Q: What does B3LYP-D4/C-PCM give for the second intermediate in the aqueous cleavage of the Ge-O bond of Ge(OH)3-OGe(OH)3 (a cluster model of GeO2) by oxalic acid (3 further explicit waters, etchant at 1 mol/L, associative path; at this point: adduct)?
A: The r(Ge–O_leaving) is 1.779 Å.

Q: What does B3LYP-D4/C-PCM give for the fourth transition state in the aqueous cleavage of the Ge-O bond of Ge(OH)3-OSiH3 (a cluster model of SiGe's oxide) by water (6 further explicit waters, in pure water, associative path; at this point: Ge-O breaks)?
A: The r(Ge–O_leaving) is 2.368 Å and the magnitude of the unstable-mode frequency is 82 1/cm.

Q: What does B3LYP-D4/C-PCM give for the second transition state in the aqueous cleavage of the Ge-O bond of GeF3-OSi(OH)3 (a cluster model of a silicate of Ge) by HF2⁻ (3 further explicit waters, etchant at 1 mol/L, associative path; at this point: Ge-O forms)?
A: The r(Ge–O_leaving) is 1.776 Å, the magnitude of the unstable-mode frequency is 73 1/cm, the Ge-O distance (forming bond) is 3.115 Å and the attack angle relative to the bond to the leaving group is 73 deg.

Task: estimate the B3LYP-D4/C-PCM result for the Ge(OH)3-OGe(OH)3 cluster (model for GeO2) at the second transition state of aqueous Ge-O bond cleavage by acid hydrolysis with H3O⁺ (2 further explicit waters, etchant at 1 mol/L, associative path; at this point: H transfer).
Answer: r(Ge–O_leaving) 1.925 Å and magnitude of the unstable-mode frequency 563 1/cm

Task: estimate the B3LYP-D4/C-PCM result for the intermediate in the aqueous cleavage of the Ge-O bond of Ge(OH)3-OSiH3 (a cluster model of SiGe's oxide) by HF2⁻ (2 further explicit waters, etchant at 1 mol/L, associative path; at this point: adduct).
Answer: r(Ge–O_leaving) 1.801 Å, length of the new Ge-F bond 1.895 Å and new bond–leaving group bond angle 89 deg